DFT results

triclinic SrMg$_{11}$Ni (P$\bar{1}$), neutral point defect N$_{\mathrm{i}}$, periodic cell with 26 atoms | PBEsol | density of states within about 0.4 eV of the Fermi energy 0.499 states/eV per atom